At the DFT (r2SCAN) level, CaAu$_2$Ga (Pnma, #62) shows a main component V$_{zz}$ of the EFG tensor at Ca of -1.42 ×10²¹ V/m², an asymmetry parameter of the electric field gradient at Ca of 0.36, an absolute value of the nuclear quadrupole coupling constant of calcium of 1.40 MHz, a highest Ca NQR frequency of 0.297 MHz, a main component V$_{zz}$ of the EFG tensor at Ga of 5.78 ×10²¹ V/m² and an asymmetry parameter of the electric field gradient at Ga of 0.18.

At the r2SCAN+rVV10 level, FrAuI$_3$ (I4/mmm, #139) shows a main component V$_{zz}$ of the EFG tensor at Fr of 0.48 ×10²¹ V/m² and an asymmetry parameter of the electric field gradient at Fr of 0.00.

According to DFT (r2SCAN), Li$_2$AgP$_4$O$_{12}$ (P$\bar{1}$, #2) has a main component V$_{zz}$ of the EFG tensor at Li of 0.084 ×10²¹ V/m², an asymmetry parameter of the electric field gradient at Li of 0.69, an absolute value of the nuclear quadrupole coupling constant of lithium of 0.081 MHz, a highest Li NQR frequency of 0.044 MHz, a main component V$_{zz}$ of the EFG tensor at Ag of 1.02 ×10²¹ V/m² and an asymmetry parameter of the electric field gradient at Ag of 0.55.

At the DFT (r2SCAN) level, NiAs-type AlAs (P6$_3$/mmc, #194) shows a main component V$_{zz}$ of the EFG tensor at Al of 0.17 ×10²¹ V/m², an asymmetry parameter of the electric field gradient at Al of 0.00, an absolute value of the nuclear quadrupole coupling constant of aluminum of 0.617 MHz, a highest Al NQR frequency of 0.185 MHz, a main component V$_{zz}$ of the EFG tensor at As of 1.27 ×10²¹ V/m² and an asymmetry parameter of the electric field gradient at As of 0.00.

At the DFT (r2SCAN) level, ScCoGe (P-62m) shows a main component V$_{zz}$ of the EFG tensor at Sc of -0.92 ×10²¹ V/m², an asymmetry parameter of the electric field gradient at Sc of 0.42, an absolute value of the nuclear quadrupole coupling constant of scandium of 4.89 MHz, a highest Sc NQR frequency of 1.03 MHz, a main component V$_{zz}$ of the EFG tensor at Co of -5.55 ×10²¹ V/m² and an asymmetry parameter of the electric field gradient at Co of 0.78.

At the r2SCAN+rVV10 level, Fr2RbBiBr6 (P21/c) shows a main component V$_{zz}$ of the EFG tensor at Fr of -6.60 ×10²¹ V/m², an asymmetry parameter of the electric field gradient at Fr of 0.65, a main component V$_{zz}$ of the EFG tensor at Rb of -1.40 ×10²¹ V/m², an asymmetry parameter of the electric field gradient at Rb of 0.83, an absolute value of the nuclear quadrupole coupling constant of rubidium of 4.52 MHz and a highest Rb NQR frequency of 2.51 MHz.

At the DFT (r2SCAN) level, LaMn6Sn4Ge2 (P6/mmm) shows a main component V$_{zz}$ of the EFG tensor at La of 2.14 ×10²¹ V/m², an asymmetry parameter of the electric field gradient at La of 0.00, an absolute value of the nuclear quadrupole coupling constant of lanthanum of 10.7 MHz, a highest La NQR frequency of 2.28 MHz, a main component V$_{zz}$ of the EFG tensor at Mn of -2.59 ×10²¹ V/m² and an asymmetry parameter of the electric field gradient at Mn of 0.12.

At the r2SCAN+rVV10 level, C$_{10}$H$_{11}$BrO (P2$_1$, #4) shows a main component V$_{zz}$ of the EFG tensor at O of -17.0 ×10²¹ V/m², an asymmetry parameter of the electric field gradient at O of 0.89, an absolute value of the nuclear quadrupole coupling constant of oxygen of 10.6 MHz, a highest O NQR frequency of 2.84 MHz, a main component V$_{zz}$ of the EFG tensor at Br of 67.8 ×10²¹ V/m² and an asymmetry parameter of the electric field gradient at Br of 0.06.

At the DFT (r2SCAN) level, Pd5InSe (P4/mmm) shows a main component V$_{zz}$ of the EFG tensor at In of -1.32 ×10²¹ V/m², an asymmetry parameter of the electric field gradient at In of 0.00, an absolute value of the nuclear quadrupole coupling constant of indium of 24.7 MHz, a highest In NQR frequency of 4.11 MHz, a main component V$_{zz}$ of the EFG tensor at Se of 3.52 ×10²¹ V/m² and an asymmetry parameter of the electric field gradient at Se of 0.00.

At the r2SCAN+U+rVV10 level, CoSb$_2$O$_3$Br$_2$ (P$\bar{1}$, #2) shows a main component V$_{zz}$ of the EFG tensor at Co of -6.14 ×10²¹ V/m², an asymmetry parameter of the electric field gradient at Co of 0.43, an absolute value of the nuclear quadrupole coupling constant of cobalt of 62.3 MHz and a highest Co NQR frequency of 13.1 MHz.

According to DFT (r2SCAN), LaRhPdSn2 (P4/nmm) has a main component V$_{zz}$ of the EFG tensor at La of 2.22 ×10²¹ V/m², an asymmetry parameter of the electric field gradient at La of 0.00, an absolute value of the nuclear quadrupole coupling constant of lanthanum of 11.0 MHz, a highest La NQR frequency of 2.36 MHz, a main component V$_{zz}$ of the EFG tensor at Rh of -2.17 ×10²¹ V/m² and an asymmetry parameter of the electric field gradient at Rh of 0.00.

At the DFT (r2SCAN) level, Co2AsP (Pmn21) shows a main component V$_{zz}$ of the EFG tensor at As of 10.2 ×10²¹ V/m², an asymmetry parameter of the electric field gradient at As of 0.96, an absolute value of the nuclear quadrupole coupling constant of arsenic of 76.8 MHz, a highest As NQR frequency of 43.9 MHz, a main component V$_{zz}$ of the EFG tensor at P of 4.61 ×10²¹ V/m² and an asymmetry parameter of the electric field gradient at P of 0.67.

According to DFT (r2SCAN), AlCr$_3$VS$_8$ (R3m, #160) has a main component V$_{zz}$ of the EFG tensor at Al of -0.148 ×10²¹ V/m², an asymmetry parameter of the electric field gradient at Al of 0.09, an absolute value of the nuclear quadrupole coupling constant of aluminum of 0.525 MHz, a highest Al NQR frequency of 0.157 MHz, a main component V$_{zz}$ of the EFG tensor at Cr of 1.75 ×10²¹ V/m² and an asymmetry parameter of the electric field gradient at Cr of 0.98.

At the r2SCAN+U level, FeAsO$_2$Cl (P2$_1$/m, #11) shows a main component V$_{zz}$ of the EFG tensor at Cl of -4.62 ×10²¹ V/m², an asymmetry parameter of the electric field gradient at Cl of 0.87, an absolute value of the nuclear quadrupole coupling constant of chlorine of 9.13 MHz and a highest Cl NQR frequency of 5.11 MHz.

At the DFT (r2SCAN) level, YHfPd$_2$ (P4/mmm, #123) shows a main component V$_{zz}$ of the EFG tensor at Pd of -5.89 ×10²¹ V/m², an asymmetry parameter of the electric field gradient at Pd of 0.00, an absolute value of the nuclear quadrupole coupling constant of palladium of 94.0 MHz and a highest Pd NQR frequency of 28.2 MHz.

According to DFT (r2SCAN), Ti$_2$SbN (P6$_3$/mmc, #194) has a main component V$_{zz}$ of the EFG tensor at Ti of 1.48 ×10²¹ V/m², an asymmetry parameter of the electric field gradient at Ti of 0.00, an absolute value of the nuclear quadrupole coupling constant of titanium of 8.86 MHz, a highest Ti NQR frequency of 1.90 MHz, a main component V$_{zz}$ of the EFG tensor at Sb of -21.8 ×10²¹ V/m² and an asymmetry parameter of the electric field gradient at Sb of 0.00.